otherwise H-covered 4H-SiC(11-20), reaction C2H5* → H* + C2H4(g) (β-hydride elimination; the group's β H atom goes to the Si atom that bore the alkyl) at two bonded surface atoms (Si-C2H5 and C-H), 1.07 nm² simulation cell
functional: transition-state theory on HSE06-D3(BJ)//r2SCAN+rVV10 with a ωB97M-V cluster correction
remark: not checked against measurements
log10 of the rate constant of crossing the barrier in s⁻¹ (1100 °C): -3.3
log10 of the rate constant of crossing the barrier in s⁻¹ (1350 °C): -0.7
log10 of the rate constant of crossing the barrier in s⁻¹ (1600 °C): 1.3